Calculated properties

Task: estimate the PET-MAD-S 1.6 (machine-learned potential) result for the neutral point defect Al_Ga (site 2 of 2) in Ir4Ga3Al (P4/mmm) (32-atom supercell, referenced to the pure elements).
Answer: formation enthalpy -1.17 eV

Task: estimate the MACE-MPA-0+D3(BJ) (machine-learned potential) result for a neutral P vacancy (site 3 of 4) in InAl2P3 (R3) (48-atom cell, from the pure elements).
Answer: formation enthalpy 2.96 eV

Task: estimate the HSE06 result for the neutral point defect O_i in Ca2La4As3N2 (I4/mmm) (33-atom supercell, referenced to the pure elements) (remark: doubtful: it includes the strain energy of another functional's geometry).
Answer: formation enthalpy -3.07 eV

Q: What does PBEsol give for the neutral point defect Va_V in Hf3Zr2VN6 (P4mm) (48-atom supercell, referenced to the pure elements) (remark: not the ground state)?
A: The formation enthalpy is 0.57 eV.

Q: What does PBEsol give for the neutral point defect P_As (site 2 of 2) in Ga4PAs3 (P-4m2) (32-atom supercell, referenced to the pure elements)?
A: The formation enthalpy is -0.16 eV.

Task: estimate the r2SCAN result for the neutral point defect V_Te (site 2 of 2) in Pb5HgTe6 (C2/m) (36-atom supercell, referenced to the pure elements) (remark: doubtful: the cell's symmetry or starting geometry may have kept it from a lower structure).
Answer: formation enthalpy 1.36 eV

Task: estimate the r2SCAN result for the neutral point defect V_Zn in BaZnGa (Pnma) (24-atom supercell, referenced to the pure elements).
Answer: formation enthalpy 0.81 eV

Task: estimate the SOGGA result for the neutral point defect In_Al (next to 3 P and 1 Sb) in InAlPSb (R3m) (32-atom supercell, referenced to the pure elements) (remark: doubtful: it includes the strain energy of another functional's geometry).
Answer: formation enthalpy -0.02 eV

Q: What does PBEsol give for the neutral point defect V_Se (next to 3 Cd and 1 Mg) in Mg2Cd4S3Se3 (P3m1) (48-atom supercell, referenced to the pure elements)?
A: The formation enthalpy is 2.80 eV.

Q: What does r2SCAN+D3(BJ)+SOC give for the neutral point defect V_Te (next to 3 Cd and 1 Hg) in Cd3Hg2Te5 (Cm) (30-atom supercell, referenced to the pure elements) (remark: doubtful: it includes the strain energy of another functional's geometry)?
A: The formation enthalpy is 2.22 eV.

Q: What does PBEsol give for a neutral Hf-on-Sc antisite in LuScHfO5 (Cmc21) (32-atom cell, from the pure elements)?
A: The formation enthalpy is 2.31 eV.

Q: What does GAM give for the neutral point defect P_S (next to 2 Cu and 2 Pt) in PtCuPS2 (Cmc21) (30-atom supercell, referenced to the pure elements) (remark: doubtful: it includes the strain energy of another functional's geometry)?
A: The formation enthalpy is 0.92 eV.

Task: estimate the BLYP result for the neutral point defect K_i in KGaCr2O8 (C2/m) (36-atom supercell, referenced to the pure elements) (remark: doubtful: it includes the strain energy of another functional's geometry).
Answer: formation enthalpy -1.71 eV

Task: estimate the optB88-vdW result for the neutral point defect V_Ge (site 2 of 2) in Mo12PtGe3 (Pmmm) (32-atom supercell, referenced to the pure elements) (remark: doubtful: it includes the strain energy of another functional's geometry).
Answer: formation enthalpy 2.48 eV

Q: What does r2SCAN+D3(BJ)-ATM+SOC give for the neutral point defect Ca_Y in CaYSeS (R3m) (28-atom supercell, referenced to the pure elements) (remark: doubtful: it includes the strain energy of another functional's geometry)?
A: The formation enthalpy is -0.44 eV.

Task: estimate the optB88-vdW result for the neutral point defect V_Ir in Mg5IrPt4 (P4/mmm) (40-atom supercell, referenced to the pure elements) (remark: doubtful: it includes the strain energy of another functional's geometry).
Answer: formation enthalpy 0.28 eV